Simulation summary

Fe3Si (space group Fm-3m), Hf substituting for Fe (next to 4 Fe and 4 Si), 1 in 24; r2SCAN meta-GGA; ΔE_sub: 0.66 eV
Zn4Ga5Al2 (space group C2/m); DFT (PBEsol); theoretical energy gap: 0.00 eV
Pd2Au2Cu(110) surface (space group C2/m), film thickness 7.1 Å; HSE06 hybrid DFT; electron work function: 4.77 eV
Y3Sc4N7 (space group R-3m), Y_i^{0} defect, relative to the pure elements, supercell of 42 atoms; DFT-LDA (remark: doubtful: it includes the strain energy of another functional's geometry); formation energy E_f: 3.85 eV
Zr2ZnC, (001)-oriented film, ≈9-Å-thick layer with the outermost Zn substituted by Hg, indices in the ordered crystal's lattice basis; r2SCAN meta-GGA; electron work function: 3.95 eV
Ca2ScPt7P3 (space group I-4m2), Va_Pt^{0} defect (site 2 of 4), relative to the pure elements, supercell of 26 atoms; HSE06 hybrid DFT (remark: doubtful: it includes the strain energy of another functional's geometry); formation energy E_f: 2.04 eV
Ir3Co (space group I4/mmm); PET-OMat-S (machine-learned potential); volume: 13.6 A^3/atom
Hf2Ti4In3(100) surface (space group C2/m), film thickness 20.7 Å; MS-B86bl; electron work function: 3.68 eV
SbPbF7 (space group P-1), In_Pb defect, 1/4 substitution; PET-OMat-S (machine-learned potential) (remark: doubtful: it includes the strain energy of another functional's geometry); ΔE_sub: 1.56 eV
Ta4CN (space group C2/m); HISS; N(E) within ~0.2 eV of EF: 0.333 states/eV per atom
Ru3Pt3Ag4Cu4 (space group P-1); SevenNet-l3i5 (machine-learned potential); formation energy from the elements: 0.12 eV/atom
FeIr2Rh(100) surface (space group I4/mmm), film thickness 7.6 Å; HSE06 hybrid DFT; N(E) within ~0.2 eV of EF: 0.556 states/eV per atom; spin polarisation near the Fermi level: -12.28 %; largest single-site spin moment (m_max): 3.629 Bohr magnetons